Calculated properties

crystal  space group  case  lab value  theory  remark  result
rhombohedral BiAlO3  R3c  (11-20) surface, 8.0 Å film  -  PBEsol  -  mean distance to the nearest neighbour 1.925 Å; distance between the film's outermost nuclei 7.370 Å; shortest distance between two atoms 1.779 Å
Ti₃Se₄Te₂  P3̄m1  antimony dopant on a tellurium site (Sb_Te), 1 in 8  -  r2SCAN+rVV10  doubtful: it includes the strain energy of another functional's geometry  substitution energy 1.17 eV
ZrSeTe  P3m1  -  -  PBE+D3(BJ)  -  lattice constant a 3.808 Å; lattice constant c 19.00 Å; density 6.217 g/cm³; mean distance to the nearest neighbour 2.750 Å; mean spacing of the layers 6.332 Å
Ti₃MoCN  Imm2  (010) surface plane, 4.2 Å film  -  PBE+rVV10L  doubtful: it includes the strain energy of another functional's geometry  surface energy 2.10 J/m2
MgSn2O3  P21/m  Au substituting for Mg, 1 in 4  -  PBE  -  lattice constant a 6.423 Å; lattice constant b 4.103 Å; lattice constant c 8.841 Å; mean distance from the doped site to its 4 nearest neighbours 2.164 Å; change in volume per atom 1.986 %
ordered Sn₀.₅Ge₀.₅N  Ima2  -  -  optB88-vdW  -  volume 14.8 Å³/atom
ordered Sc₀.₅In₀.₅N  P4/mmm  (110) surface plane, 4.6 Å film  -  HSE06  -  calculated band gap 0.68 eV
ordered CdS₀.₅Se₀.₅  P3m1  (112̄0) surface plane, 4.3 Å film  -  PBE+D3(BJ)  -  ionization energy 6.03 eV
Mg5S3Se2  Cm  (010) surface, 6.1 Å film  -  HSE06  -  ionization energy 6.60 eV
Pb₂SnSe₃  Immm  -  -  r2SCAN  -  lattice constant a 4.331 Å; lattice constant b 6.130 Å; lattice constant c 13.00 Å; density 7.408 g/cm³; mean distance to the nearest neighbour 3.043 Å; shortest distance between two atoms 3.020 Å
Ge3SiO8  C2/m  neutral O vacancy (site 3 of 3), 36-atom cell  -  HSE06@PBE  -  calculated widest gap near the Fermi level 3.390 eV; calculated gap between filled and empty levels 3.390 eV
MgCd₂ZnO₄  Pmmm  -  -  PBE  doubtful: it includes the strain energy of another functional's geometry  energy of mixing from Mg3ZnO4 and Cd3ZnO4 in the Pmmm structure 93.19 meV/atom
WTiO₄  P2/c  -  -  MACE-MPA-0 (machine-learned potential)  doubtful: it relaxed to a cell whose proportions differ from the given one's by over 8%; without LO-TO splitting  highest zone-center phonon frequency 673 cm-1
HfZr₂TiO₈  I4̄  -  -  r2SCAN+D3(BJ)-ATM  -  volume 11.0 Å³/atom
Ge₂SiC₃  Cm  neutral carbon vacancy (V_C) (site 1 of 3), 36-atom cell, from the pure elements  -  LDA  doubtful: it includes the strain energy of another functional's geometry  formation energy 1.96 eV
RuCuAl4  P4/nmm  (100) surface, 10.3 Å film  -  PBE  -  surface energy 1.33 J/m2
ordered PdSi₀.₅Ge₀.₅  Pmc2₁  -  -  LDA  doubtful: it includes the strain energy of another functional's geometry  formation energy -0.52 eV/atom
Ru3Pt  Imm2  (100) surface, 4.1 Å film  -  PBEsol  -  mean distance to the nearest neighbour 2.469 Å; distance between the film's outermost nuclei 2.829 Å; shortest distance between two atoms 2.359 Å
TiO₂  Pnma  (001) surface plane, 13.5 Å film  -  PBEsol  -  mean distance to the nearest neighbour 1.832 Å; distance between the film's outermost nuclei 12.26 Å; shortest distance between two atoms 1.773 Å
CoAg₂Cu  C2/m  -  -  SevenNet-0 (machine-learned potential)  -  bulk modulus 112 GPa
α-Ga₂O₃  -  -  band gap 5.1 eV (α, corundum)  PBE+rVV10L  -  calculated band gap 2.36 eV
Ag₂In₃  P3̄m1  -  -  PBEsol  -  lattice constant a 4.695 Å; lattice constant c 5.834 Å; density 8.354 g/cm³; mean distance to the nearest neighbour 2.845 Å; shortest distance between two atoms 2.840 Å
HfTiSi4  Amm2  (010) surface, 7.2 Å film  -  WC  doubtful: it includes the strain energy of another functional's geometry  surface energy 2.13 J/m2
ZrTi₂N₃  I4/mmm  -  -  r2SCAN  doubtful: it includes the strain energy of another functional's geometry  formation energy -1.88 eV/atom